Computed values

When Ca5Sn4 (space group C2/m) is calculated with r2SCAN, the PDOS(EF) of calcium 3d orbitals per eV per atom of Ca is 0.31, the PDOS(EF) of tin 5s orbitals per eV per atom of Sn is 0.023 and the PDOS(EF) of tin 5p orbitals per eV per atom of Sn is 0.24.
We ran r2SCAN on Rh2IrS6 (space group C2/m) and found that its PDOS(EF) of rhodium 4d orbitals per eV per atom of Rh is 0.28, its PDOS(EF) of iridium 5d orbitals per eV per atom of Ir is 0.22 and its PDOS(EF) of sulfur 3p orbitals per eV per atom of S is 0.20.
When Ga5Al6 (space group C2/m) is calculated with r2SCAN, the PDOS(EF) of gallium 4s orbitals per eV per atom of Ga is 0.10, the PDOS(EF) of gallium 4p orbitals per eV per atom of Ga is 0.26 and the PDOS(EF) of aluminum 3p orbitals per eV per atom of Al is 0.23.
We ran r2SCAN on Zr5Sn3Sb (space group P63/mcm) and found that its PDOS(EF) of zirconium 4d orbitals per eV per atom of Zr is 0.60, its PDOS(EF) of tin 5s orbitals per eV per atom of Sn is 0.004, its PDOS(EF) of tin 5p orbitals per eV per atom of Sn is 0.082, its PDOS(EF) of antimony 5s orbitals per eV per atom of Sb is 0.009 and its PDOS(EF) of antimony 5p orbitals per eV per atom of Sb is 0.15.
We ran r2SCAN on Pt3AgAu2 (space group P-3m1) and found that its PDOS(EF) of platinum 5d orbitals per eV per atom of Pt is 0.62, its PDOS(EF) of silver 4d orbitals per eV per atom of Ag is 0.047 and its PDOS(EF) of gold 5d orbitals per eV per atom of Au is 0.084.
We ran r2SCAN+rVV10 on RhTiTe4 (space group C2/m) and found that its PDOS(EF) of rhodium 4d orbitals per eV per atom of Rh is 0.36, its PDOS(EF) of titanium 3d orbitals per eV per atom of Ti is 0.53, its PDOS(EF) of tellurium 5s orbitals per eV per atom of Te is 0.006 and its PDOS(EF) of tellurium 5p orbitals per eV per atom of Te is 0.33.
When EuAu2Si2 (space group I4/mmm) is calculated with r2SCAN, the PDOS(EF) of europium 5d orbitals per eV per atom of Eu is 0.38, the PDOS(EF) of europium 4f orbitals per eV per atom of Eu is 0.98, the PDOS(EF) of gold 5d orbitals per eV per atom of Au is 0.095 and the PDOS(EF) of silicon 3p orbitals per eV per atom of Si is 0.27.
When YAu4Bi (space group P6/mmm) is calculated with r2SCAN, the PDOS(EF) of yttrium 4d orbitals per eV per atom of Y is 0.61, the PDOS(EF) of gold 5d orbitals per eV per atom of Au is 0.078, the PDOS(EF) of bismuth 6s orbitals per eV per atom of Bi is 0.029 and the PDOS(EF) of bismuth 6p orbitals per eV per atom of Bi is 0.50.
When CaAu6Sn (space group P-1) is calculated with r2SCAN, the PDOS(EF) of calcium 3d orbitals per eV per atom of Ca is 0.27, the PDOS(EF) of gold 5d orbitals per eV per atom of Au is 0.080, the PDOS(EF) of tin 5s orbitals per eV per atom of Sn is 0.11 and the PDOS(EF) of tin 5p orbitals per eV per atom of Sn is 0.55.
When V2W3Mo4 (space group P-3m1) is calculated with r2SCAN, the PDOS(EF) of vanadium 3d orbitals per eV per atom of V is 0.56, the PDOS(EF) of tungsten 5d orbitals per eV per atom of W is 0.31 and the PDOS(EF) of molybdenum 4d orbitals per eV per atom of Mo is 0.36.
We ran r2SCAN on Nb8RhSi2Sb4 (space group I-42m) and found that its PDOS(EF) of niobium 4d orbitals per eV per atom of Nb is 0.75, its PDOS(EF) of rhodium 4d orbitals per eV per atom of Rh is 0.39, its PDOS(EF) of silicon 3p orbitals per eV per atom of Si is 0.12, its PDOS(EF) of antimony 5s orbitals per eV per atom of Sb is 0.012 and its PDOS(EF) of antimony 5p orbitals per eV per atom of Sb is 0.13.
We ran r2SCAN on Ca2Zn2Ge (space group C2/m) and found that its PDOS(EF) of calcium 3d orbitals per eV per atom of Ca is 0.32, its PDOS(EF) of zinc 3d orbitals per eV per atom of Zn is 0.005, its PDOS(EF) of germanium 4s orbitals per eV per atom of Ge is 0.011 and its PDOS(EF) of germanium 4p orbitals per eV per atom of Ge is 0.21.
When SrPdSb (space group P-6m2) is calculated with r2SCAN+rVV10, the PDOS(EF) of strontium 4d orbitals per eV per atom of Sr is 0.29, the PDOS(EF) of palladium 4d orbitals per eV per atom of Pd is 0.35, the PDOS(EF) of antimony 5s orbitals per eV per atom of Sb is 0.020 and the PDOS(EF) of antimony 5p orbitals per eV per atom of Sb is 0.73.
We ran r2SCAN on LiScGe (space group P-62m) and found that its PDOS(EF) of scandium 3d orbitals per eV per atom of Sc is 0.15, its PDOS(EF) of germanium 4s orbitals per eV per atom of Ge is 0.001 and its PDOS(EF) of germanium 4p orbitals per eV per atom of Ge is 0.065.
When Sr2IrInN (space group P4/mmm) is calculated with r2SCAN, the PDOS(EF) of strontium 4d orbitals per eV per atom of Sr is 0.36, the PDOS(EF) of iridium 5d orbitals per eV per atom of Ir is 0.57, the PDOS(EF) of indium 5s orbitals per eV per atom of In is 0.067, the PDOS(EF) of indium 5p orbitals per eV per atom of In is 1.12 and the PDOS(EF) of nitrogen 2p orbitals per eV per atom of N is 0.25.
When Ba2PdScO6 (space group Fm-3m) is calculated with r2SCAN, the PDOS(EF) of barium 5d orbitals per eV per atom of Ba is 0.078, the PDOS(EF) of palladium 4d orbitals per eV per atom of Pd is 1.13, the PDOS(EF) of scandium 3d orbitals per eV per atom of Sc is 0.028 and the PDOS(EF) of oxygen 2p orbitals per eV per atom of O is 0.62.